Formula; Space group; Functional; Result
La3Pt6Zn2; Im-3m; r²SCAN; "real part of the relative permittivity at 633 nm -4.5; imaginary part of the relative permittivity at 633 nm 19"
Eu2As6O11; P1; r²SCAN; "n(As 4p) per atom summed over filled states 1.7; arsenic 4p band centre (filled states only, valence band top at zero) -7.14 eV; n(O 2p) per atom summed over filled states 4.6; oxygen 2p band centre (filled states only, valence band top at zero) -6.33 eV"
Sn3Se; Pmm2; r2SCAN+rVV10; "imaginary part of the interband dielectric function at 0.5 eV 58; imaginary part of the interband dielectric function at 0.75 eV 39; imaginary part of the interband dielectric function at 1 eV 26; imaginary part of the interband dielectric function at 1.25 eV 27; imaginary part of the interband dielectric function at 1.5 eV 25; imaginary part of the interband dielectric function at 2 eV 27"
YRu3Si2; P6/mmm; r²SCAN; "free-carrier plasma frequency 5.46 eV; rms electron group velocity at E_F 5.59 ×10⁵ m/s; ρλ 10.4 ×10⁻¹⁶ Ω m²; minimum plasma frequency 3.00 eV; maximum Drude plasma frequency 8.45 eV; electrical resistivity times electron mean free path (ρ·λ) for transport along the best axis 4.99 ×10⁻¹⁶ Ω m²"
NdMgSi2; I4_1/amd; r²SCAN; mean atomic volume 20.8 Å3/atom
ZnSi2P3; Imm2; r²SCAN; "free-carrier plasma frequency 4.30 eV; rms electron group velocity at E_F 8.55 ×10⁵ m/s; ρλ 25.5 ×10⁻¹⁶ Ω m²; minimum plasma frequency 1.14 eV; maximum Drude plasma frequency 7.22 eV; electrical resistivity times electron mean free path (ρ·λ) for transport along the best axis 9.32 ×10⁻¹⁶ Ω m²"
MgRh6In5; Cmmm; r²SCAN; "free-carrier plasma frequency 4.48 eV; rms electron group velocity at E_F 7.97 ×10⁵ m/s; ρλ 21.8 ×10⁻¹⁶ Ω m²; minimum plasma frequency 4.30 eV; maximum Drude plasma frequency 4.73 eV; electrical resistivity times electron mean free path (ρ·λ) for transport along the best axis 19.2 ×10⁻¹⁶ Ω m²"
ordered BaGa3.5Al0.5; P-4m2; r²SCAN; "L* 81; CIELAB a* 1; CIELAB yellow-blue coordinate b* -5; colour coordinate C* (CIELAB) 5"
HfTaMo14; Cmmm; r²SCAN; "average partial charge on hafnium by Bader partitioning 1.18 e; average partial charge on tantalum by Bader partitioning 0.55 e; average partial charge on molybdenum by Bader partitioning -0.12 e"
Cu3NiCr8S16; R3m; r²SCAN; "free-carrier plasma frequency 1.32 eV; rms electron group velocity at E_F 1.77 ×10⁵ m/s; ρλ 58.4 ×10⁻¹⁶ Ω m²; minimum plasma frequency 1.30 eV; maximum Drude plasma frequency 1.36 eV; electrical resistivity times electron mean free path (ρ·λ) for transport along the best axis 55.0 ×10⁻¹⁶ Ω m²"
zirconium selenite; P-3m1; r2SCAN+rVV10; bulk modulus B 24.3 GPa
Cs3Rb4KF8; R-3m; r2SCAN shifted to the HSE06 gap; "absorption threshold for vertical transitions at α = 1 μm⁻¹ 7.62 eV; calculated optical absorption onset relative to E_g 0.25 eV; absorption threshold for vertical transitions at α = 10 μm⁻¹ 8.53 eV; coefficient of direct absorption for 589 nm light 0.00 per μm; ideal solar cell efficiency η (thickness L = 0.5 μm, direct absorption) 0.0 %"